Computed values

Crystal, Case, Functional, Remark, Vertical CTL from q = -1 to q = -2 with respect to the Si0.75Ge0.25 VBM [eV], Franck-Condon relaxation energy in charge state -2 after the vertical transition from -1 [eV], Vertical CTL from q = -2 to q = -1 with respect to the Si0.75Ge0.25 VBM [eV], Franck-Condon relaxation energy in charge state -1 after the vertical transition from -2 [eV], Mass-weighted distortion ΔQ (-1/-2) [amu^½ Å]
a Si vacancy near the interface of SiO2 on Si0.75Ge0.25(110) strained to Si, "2.9 Å into the Si0.75Ge0.25 from interface 1, at a site bonded to 2 Ge + 2 Si", HSE06, one site in one model; a metastable level; the carrier is trapped on other atoms nearby; this method missed its lab check; includes rebonding, 1.37, 0.67, 0.46, 0.24, 12.2